Computed values

We ran revPBE on chalcopyrite-type zinc tin phosphide (remark: of the electrons alone, at long wavelengths) and found that its refractive index is 3.52 and its birefringence is 0.0124.
When barium zinc fluoride (Cmc21) is calculated with HSE06 (remark: of the electrons alone, at long wavelengths), the refractive index is 1.51 and the birefringence is 0.0320. Experiment gives BaZnF4 (Cmc21) a refractive index of 1.5155 (single crystal, middle principal value, along polar a axis (A21am setting)).